{"compound": "orthorhombic Hf0.5Zr0.5O2(100)/amorphous SiO2 stack", "system": "Zr atom (bonded to 2 H at 1.89 to 1.91 Å and 6 O at 2.06 to 2.42 Å; bonded to the added H; 1.5 Å into the orthorhombic Hf0.5Zr0.5O2 from the interface) at an O vacancy with added 2 H (charge 0; 0.9 Å into the orthorhombic Hf0.5Zr0.5O2 from the interface) in a stack", "method": "HSE06 ΔSCF", "remark": "atoms' shifts narrowly missed their lab check; one small model of the interface; the alloy is an ordered stand-in", "core-level Zr 3d binding-energy shift (relative to the mean line inside the orthorhombic Hf0.5Zr0.5O2 without the defect) [eV]": -0.56}
{"compound": "Hf0.5Zr0.5O2/SiO2/Si(001)", "system": "Zr atom (bonded to 6 O at 1.94 to 2.64 Å; 4.2 Å from the defect's centre; 4.7 Å into the amorphous Hf0.5Zr0.5O2 from the SiO2/Hf0.5Zr0.5O2 interface nearest the channel's upper face) at interstitial H (charge +1; 1.4 Å into the amorphous Hf0.5Zr0.5O2 from the SiO2/Hf0.5Zr0.5O2 interface nearest the channel's lower face) in a stack", "method": "HSE06 ΔSCF", "remark": "atoms' shifts narrowly missed their lab check; one small model of the interface; without the defect, a final state kept from drawing electrons into an empty level; a final state kept from drawing electrons into an empty level", "core-level Zr 3d binding-energy shift (relative to the same atom without the defect) [eV]": -0.22}
{"compound": "monoclinic ZrO2", "space_group": "P21/c", "system": "Ga on Zr's site next to a vacancy of O, charge -3, on the O site with 3 Zr at 2.05 to 2.16 Å, atom: Zr with 6 O at 2.08 to 2.24 Å and 1 Ga at 2.75 Å, 2.1 Å from the defect", "method": "PBEsol ΔSCF on r2SCAN geometries", "remark": "such values missed their lab check, which had only other elements", "core-level Zr 3d binding-energy shift (relative to the perfect crystal) [eV]": -1.79}